compound, space group, case, functional, remark, result
C4NbSi2W, P3m1, "point defect B_C (next to 1 Si and 3 W), 1/16 substitution", hybrid DFT (HSE06), -, mean density of states in a window of roughly ±0.4 eV centred on EF 0.243 states/eV per atom
BiBr, P-1, "point defect Pb_Bi (site 1 of 4), 1/16 substitution", PBEsol+D3(BJ), doubtful: it relaxed to a cell whose proportions differ from the given one's by over 8%, substitution energy E_sub -0.07 eV
ordered Hf0.75Zr0.25SeH2, R3m, -, hybrid DFT (HSE06), -, average volume per atom 12.0 Å³/atom
TiW3, Fm-3m, "(1 1 0)-oriented surface, t_film = 4.4 Å", DFT (r2SCAN), -, mean NN distance 2.592 Å; film thickness t from the outermost nuclear positions 2.411 Å; shortest interatomic contact 2.561 Å
Ag3FS2SeTe, Cm, -, DFT (r2SCAN), -, strong-absorption edge at α = 10 × 10⁴ cm⁻¹ 1.866 eV; spectral reflectance at 589 nm 29.41 %; index of refraction n for 589 nm light 3.136; imaginary refractive index (589 nm) 0.813; index of refraction n for 193 nm light 2.036; imaginary refractive index (193 nm) 1.182
ordered PtS0.5Se0.75Te0.75, -, 2D form, HSE06+D3(BJ), doubtful, E_vac − E_VBM 4.52 eV
AuSiSr, P-6m2, "point defect Sn_Si, 1/8 substitution", MACE-MPA-0 (machine-learned potential), -, substitution energy E_sub -0.11 eV
ordered AgGe0.5Si0.5Te2, Fmm2, -, hybrid DFT (HSE06), -, mean density of states in a window of roughly ±0.4 eV centred on EF 0.024 states/eV per atom; isotropic shear modulus μ (Hill approximation) 13.83 GPa; modulus of elasticity (Hill average) 36.69 GPa; ν_VRH 0.327
InNi2Sn2, Pmmn, "(1 0 0)-oriented surface, t_film = 6.6 Å", DFT (PBEsol), -, surface energy σ 0.85 J/m²
MoTa2V3, R-3m, "neutral point defect Mo_V, calculated in a cell of 24 atoms", r2SCAN+D3(BJ), -, mean density of states in a window of roughly ±0.4 eV centred on EF 0.530 states/eV per atom
ordered ZnS0.2Se0.4Te0.4, I-4m2, "(1 0 0)-oriented surface, t_film = 8.2 Å", hybrid DFT (HSE06), -, surface energy σ 0.30 J/m²
Cd2ZnSeTe2, P3m1, "Br substituting for Se (next to 3 Cd and 1 Zn), 1 in 6", r2SCAN+D3(BJ)-ATM, doubtful, total spin magnetic moment of the cell 0.387 μ_B; largest single-site spin moment (m_max) 0.026 μ_B
CoFe7, Pmmm, "neutral point defect V_Fe (site 4 of 5), Co-rich limit, 32-atom supercell", r2SCAN+rVV10, doubtful: it includes the strain energy of another functional's geometry, E_f 2.45 eV
Hf3Zr2Se10, C2/m, -, HSE06+D3, -, average volume per atom 25.7 Å³/atom
AlMnTe4, P2/m, -, hybrid DFT (HSE06), -, magnetic moment 0.43 Bohr magnetons per atom
Ga9NAs8, P31m, "neutral H interstitial, 36-atom cell", DFT (r2SCAN), -, maximum atomic displacement in the host lattice 0.623 Å
IrLaSn3, I4mm, "(1 0 0)-oriented surface, t_film = 11.9 Å", HSE12s, doubtful: it includes the strain energy of another functional's geometry, surface energy σ 0.83 J/m²
Ti2Ni2GaBi, I-42d, -, SevenNet-l3i5 (machine-learned potential), -, average volume per atom 17.3 Å³/atom
Ge3O4, Pbam, -, hybrid DFT (HSE06), -, theoretical energy gap 2.43 eV
CoGe2RuY, I-4m2, "point defect As_Ge, doped with 10% arsenic", DFT (PBEsol), -, mean density of states in a window of roughly ±0.4 eV centred on EF 0.497 states/eV per atom
In2Mg, Cm, "(0 1 0)-oriented surface, t_film = 10.0 Å", HSEsol, doubtful, mean density of states in a window of roughly ±0.2 eV centred on EF 0.344 states/eV per atom
Cu3Nb2O8, P-1, -, PBEsol+DMFT, not the ground state, largest long-lived d-shell local moment in the paramagnetic state 0.931 μ_B; max. instantaneous d moment 0.980 μ_B
AgCu5Pd2, I4/mmm, "neutral point defect V_Ag, calculated in a cell of 32 atoms", OFR2, -, mean density of states in a window of roughly ±0.4 eV centred on EF 0.381 states/eV per atom
Ba3Mg2Cu2Sb4, P-3m1, "neutral Ba vacancy (9-fold site), 44-atom cell", hybrid DFT (HSE06), doubtful, total spin magnetic moment of the cell 0.000 μ_B
FePt3Ga, C2/c, -, PBEsol+DMFT, -, largest long-lived d-shell local moment in the paramagnetic state 2.797 μ_B; max. instantaneous d moment 2.950 μ_B
Ni2SbSc, P63/mmc, -, PET-OMat-S (machine-learned potential), -, isotropic shear modulus μ (Hill approximation) 50.66 GPa; modulus of elasticity (Hill average) 134.0 GPa; elastic stiffness c11 216.1 GPa; elastic stiffness c12 114.0 GPa; elastic stiffness c13 87.40 GPa; elastic stiffness c33 153.8 GPa
Al2AuCa, Cmcm, "(0 0 1)-oriented surface, t_film = 14.0 Å", PET-MAD-S 1.6 (machine-learned potential), -, surface energy σ 1.37 J/m²
Cu3Sn, P63/mmc, "point defect Pt_Sn, 1/6 substitution", PET-OMat-S (machine-learned potential), -, substitution energy E_sub -0.33 eV
ordered Sn0.3125Ge0.375Si0.3125, P1, "point defect As_Ge (site 5 of 6), 1/12 substitution", hybrid DFT (HSE06), -, theoretical energy of the lowest unoccupied state relative to the highest occupied state 0.000 eV
ordered Ta0.75Nb0.25W, Pmmm, "point defect Sc_Nb, 1/4 substitution", DFT (PBEsol), -, mean density of states in a window of roughly ±0.4 eV centred on EF 0.802 states/eV per atom
CSi6Sn, Cm, "(0 1 0)-oriented surface, t_film = 5.5 Å", TM, doubtful: it includes the strain energy of another functional's geometry, surface energy σ 1.11 J/m²
InMo3S3, P63/m, "neutral point defect In_i, calculated in a cell of 28 atoms", hybrid DFT (HSE06), doubtful, total spin magnetic moment of the cell 0.000 μ_B; largest single-site spin moment (m_max) 0.098 μ_B